| Compound | Case | Theory | Remark | Adsorption energy relative to that on the clean surface (positive = destabilized) [eV] |
|---|---|---|---|---|
| SiH3SiH2 adsorbed on Ni/Si-terminated NiSi(111) precovered with 1.3 iPr-amd per nm² | 1.54 nm² cell, iPr-amd: N,N'-diisopropylacetamidinate | rev-vdW-DF2 | this method missed its lab check on clean surfaces; the clean surface's cell may differ in width | -0.07 |